With r2SCAN+rVV10, we obtain for Pd4In (space group Imma, orthorhombic) (on the lattice of Au4In) a density of states N(E) averaged over approximately E_F ± 0.2 eV of 0.844 states/eV per atom. With PBEsol, we obtain for Mg4Sn3 (space group Immm, orthorhombic) a density of states N(E) averaged over approximately E_F ± 0.2 eV of 0.402 states/eV per atom. With r2SCAN, we obtain for Cu3Au-type Pt3Sn (-2% uniaxial strain along [111]) a density of states N(E) averaged over approximately E_F ± 0.2 eV of 0.290 states/eV per atom, a mean carrier speed at the Fermi energy of 3.156 10⁵ m/s, a strain energy of 4.081 meV per atom and a stress along the uniaxial loading direction (positive for tension) of -4.122 GPa. With SCAN, we obtain for Pt2ZrS3Te3 (space group P3m1) (on the lattice of Hf2ZrS3Te3) a density of states N(E) averaged over approximately E_F ± 0.2 eV of 0.366 states/eV per atom. Calculations on Zr2ReTe6 (space group C2/m) with HSE06 yield a density of states N(E) averaged over approximately E_F ± 0.2 eV of 0.274 states/eV per atom. With LDA, we obtain for ZnWN2 (space group P6_3mc, hexagonal) (at 10 GPa) a density of states N(E) averaged over approximately E_F ± 0.2 eV of 0.024 states/eV per atom. With r2SCAN, we obtain for Ta4Pd3Au (space group Pm, monoclinic) (-0.5% biaxial strain in the (100) plane) a density of states N(E) averaged over approximately E_F ± 0.2 eV of 0.662 states/eV per atom. Calculations on Sr2HfNbS6 (space group P4/mmm) with HSE12s (remark: doubtful: the k-mesh, or the interpolation on it, may be too coarse) yield a density of states N(E) averaged over approximately E_F ± 0.2 eV of 0.129 states/eV per atom. With LDA, we obtain for Ca2Co3Cd (space group R-3m, rhombohedral) (spins 120° order) a density of states N(E) averaged over approximately E_F ± 0.2 eV of 1.349 states/eV per atom, a largest local magnetic moment (spin contribution) of 0.786 Bohr magnetons and a relative energy vs. the run started with all spins parallel of 117.1 meV per Co atom. Calculations on ordered LuSe0.8S0.2 (space group I4/mmm, tetragonal) with r2SCAN+D3(BJ) yield a density of states N(E) averaged over approximately E_F ± 0.2 eV of 0.365 states/eV per atom. With PBEsol+SOC, we obtain for PdCo4Ag (space group F-43m, cubic) a density of states N(E) averaged over approximately E_F ± 0.2 eV of 1.506 states/eV per atom, a largest local magnetic moment (spin contribution) of 1.782 Bohr magnetons and a max. abs. orbital moment on a single atom of 0.101 Bohr magnetons. Calculations on AuGa (space group P2_1/m, monoclinic) (on the lattice of AuAl) with PBEsol yield a density of states N(E) averaged over approximately E_F ± 0.2 eV of 0.239 states/eV per atom, a polycrystalline shear modulus in the Voigt-Reuss-Hill approximation of 39.42 GPa, a Young's modulus (Voigt–Reuss–Hill average) of 107.0 GPa, a ν (Hill average) of 0.356, a speed of sound (longitudinal, polycrystalline) of 3.666 km s⁻¹ and a transverse elastic wave velocity in the polycrystal of 1.732 km s⁻¹.